{"compound": "Co3Se4", "space_group": "C2/m", "method": "r2SCAN+rVV10", "ρ [g cm⁻³]": 7.05, "energy above the lowest-energy combination of other phases [meV/atom]": 25, "E_coh [eV per atom]": 4.00, "density of states at the Fermi level [per eV per atom]": 0.13, "measured": "Co3Se4 (bornhardtite, Fd-3m): density 6.17 g/cm³"}
{"compound": "Sr2Ru3O10", "space_group": "P-1", "method": "r2SCAN", "ρ [g cm⁻³]": 5.33, "E_coh [eV per atom]": 5.04}
{"compound": "BaAlO(BO3)", "space_group": "P-6", "method": "r2SCAN+rVV10", "ρ [g cm⁻³]": 4.60, "energy above the lowest-energy combination of other phases [meV/atom]": 86, "E_coh [eV per atom]": 6.46}
{"compound": "perovskite DyGaO3", "method": "r2SCAN+U", "ρ [g cm⁻³]": 8.51, "energy above the lowest-energy combination of other phases [meV/atom]": 25}
{"compound": "zinc-blende ZnS", "method": "r2SCAN", "ρ [g cm⁻³]": 4.13, "energy above the lowest-energy combination of other phases [meV/atom]": -599, "E_coh [eV per atom]": 3.19, "measured": "density 4.09 g/cm³ (α, cubic, 293 K), cohesive energy 3.11 eV per atom (zincblende)"}
{"compound": "V3AsN", "space_group": "Cmcm", "method": "r2SCAN", "ρ [g cm⁻³]": 6.62, "energy above the lowest-energy combination of other phases [meV/atom]": 61, "E_coh [eV per atom]": 5.19, "density of states at the Fermi level [per eV per atom]": 0.60}
{"compound": "KNaS", "space_group": "Pnma", "method": "r2SCAN", "ρ [g cm⁻³]": 2.09, "energy above the lowest-energy combination of other phases [meV/atom]": -27, "E_coh [eV per atom]": 2.92}
{"compound": "CaTi2SnO6", "space_group": "Pmc2_1", "method": "r2SCAN", "ρ [g cm⁻³]": 4.87, "energy above the lowest-energy combination of other phases [meV/atom]": 72, "E_coh [eV per atom]": 6.11}
{"compound": "Ag2MnSiSe4", "space_group": "Pmn21", "method": "HSE06", "ρ [g cm⁻³]": 5.06, "energy above the lowest-energy combination of other phases [meV/atom]": 0}
{"compound": "Ca2Ge", "space_group": "Pnma", "method": "r2SCAN", "ρ [g cm⁻³]": 3.05, "energy above the lowest-energy combination of other phases [meV/atom]": -75, "E_coh [eV per atom]": 3.41}
{"compound": "chalcopyrite ZnGeP2", "space_group": "I-42d", "method": "r2SCAN", "ρ [g cm⁻³]": 4.17, "energy above the lowest-energy combination of other phases [meV/atom]": -42, "E_coh [eV per atom]": 3.32, "measured": "density 4.04 g/cm³ (chalcopyrite, 298 K)"}
{"compound": "Cu2CdGeTeS3", "space_group": "Cm", "method": "r2SCAN", "ρ [g cm⁻³]": 5.11, "energy above the lowest-energy combination of other phases [meV/atom]": 41, "E_coh [eV per atom]": 3.40}
{"compound": "SrAl2O4", "space_group": "C2", "method": "r2SCAN", "ρ [g cm⁻³]": 3.54, "energy above the lowest-energy combination of other phases [meV/atom]": 15, "E_coh [eV per atom]": 6.21}
{"compound": "half-Heusler ScPdSb", "method": "r2SCAN+rVV10", "ρ [g cm⁻³]": 7.19, "E_coh [eV per atom]": 4.96}
{"compound": "NaSi", "space_group": "C2/c", "method": "r2SCAN", "ρ [g cm⁻³]": 1.81, "energy above the lowest-energy combination of other phases [meV/atom]": -63, "E_coh [eV per atom]": 2.95}
{"compound": "LaIr3Ge2", "space_group": "P6/mmm", "method": "r2SCAN", "ρ [g cm⁻³]": 13.46, "energy above the lowest-energy combination of other phases [meV/atom]": 9, "E_coh [eV per atom]": 6.23, "density of states at the Fermi level [per eV per atom]": 0.22}
{"compound": "Ba3Ir2O9", "space_group": "R-3c", "method": "r2SCAN", "ρ [g cm⁻³]": 7.65, "energy above the lowest-energy combination of other phases [meV/atom]": -27, "E_coh [eV per atom]": 5.19}
{"compound": "La3SbTe2", "space_group": "Immm", "method": "r2SCAN", "ρ [g cm⁻³]": 6.35, "energy above the lowest-energy combination of other phases [meV/atom]": -2, "E_coh [eV per atom]": 4.91, "density of states at the Fermi level [per eV per atom]": 0.54}
{"compound": "Li3Sc5Se8", "space_group": "R-3m", "method": "r2SCAN+rVV10", "ρ [g cm⁻³]": 4.55, "energy above the lowest-energy combination of other phases [meV/atom]": -5, "E_coh [eV per atom]": 4.83, "density of states at the Fermi level [per eV per atom]": 0.28}
{"compound": "Cs3Mg2F7", "space_group": "I4/mmm", "method": "r2SCAN", "ρ [g cm⁻³]": 4.76, "energy above the lowest-energy combination of other phases [meV/atom]": 27, "E_coh [eV per atom]": 4.36}
{"compound": "In3GaAs4", "space_group": "P-43m", "method": "r2SCAN+rVV10", "ρ [g cm⁻³]": 5.16, "energy above the lowest-energy combination of other phases [meV/atom]": 287, "E_coh [eV per atom]": 3.00, "density of states at the Fermi level [per eV per atom]": 0.04}
{"compound": "NaSnS2", "space_group": "R-3m", "method": "r2SCAN+rVV10", "ρ [g cm⁻³]": 3.95, "energy above the lowest-energy combination of other phases [meV/atom]": 88, "E_coh [eV per atom]": 3.52, "density of states at the Fermi level [per eV per atom]": 0.55}
{"compound": "Fe3Zn5", "space_group": "Cmmm", "method": "r2SCAN", "ρ [g cm⁻³]": 8.01, "energy above the lowest-energy combination of other phases [meV/atom]": 18, "E_coh [eV per atom]": 2.68, "density of states at the Fermi level [per eV per atom]": 0.33}
{"compound": "Pd15Cu4Cd", "space_group": "P4/mmm", "method": "r2SCANh", "ρ [g cm⁻³]": 11.26, "energy above the lowest-energy combination of other phases [meV/atom]": 12}
{"compound": "Co2WAl", "space_group": "Fm-3m", "method": "r2SCAN", "ρ [g cm⁻³]": 10.83, "energy above the lowest-energy combination of other phases [meV/atom]": 75, "E_coh [eV per atom]": 5.45, "density of states at the Fermi level [per eV per atom]": 0.44}
{"compound": "YRhTe", "space_group": "F-43m", "method": "r2SCAN", "ρ [g cm⁻³]": 7.72, "energy above the lowest-energy combination of other phases [meV/atom]": -36, "E_coh [eV per atom]": 5.19}
{"compound": "Ti5GaSb2", "space_group": "I4/mcm", "method": "r2SCAN", "ρ [g cm⁻³]": 6.51, "energy above the lowest-energy combination of other phases [meV/atom]": -43, "E_coh [eV per atom]": 4.54, "density of states at the Fermi level [per eV per atom]": 0.65}
{"compound": "Ba2Sr2Bi2O", "space_group": "I4/mmm", "method": "r2SCAN+rVV10", "ρ [g cm⁻³]": 6.22, "energy above the lowest-energy combination of other phases [meV/atom]": -49, "E_coh [eV per atom]": 4.11}
{"compound": "TiTaAlC", "space_group": "P-3m1", "method": "r2SCAN", "ρ [g cm⁻³]": 7.90, "energy above the lowest-energy combination of other phases [meV/atom]": 30, "E_coh [eV per atom]": 6.66, "density of states at the Fermi level [per eV per atom]": 0.24}
{"compound": "Sc5S7", "space_group": "P-1", "method": "r2SCAN", "ρ [g cm⁻³]": 3.02, "energy above the lowest-energy combination of other phases [meV/atom]": 10, "E_coh [eV per atom]": 5.60, "density of states at the Fermi level [per eV per atom]": 0.26}
{"compound": "CaFeSi2O6", "space_group": "C2/c", "method": "r2SCAN+U", "ρ [g cm⁻³]": 3.64, "energy above the lowest-energy combination of other phases [meV/atom]": -8, "measured": "density 3.54 g/cm³ (hedenbergite)"}
{"compound": "HgGeTe", "space_group": "Pnma", "method": "r2SCAN+rVV10", "ρ [g cm⁻³]": 7.35, "energy above the lowest-energy combination of other phases [meV/atom]": 66, "E_coh [eV per atom]": 2.48, "density of states at the Fermi level [per eV per atom]": 0.01}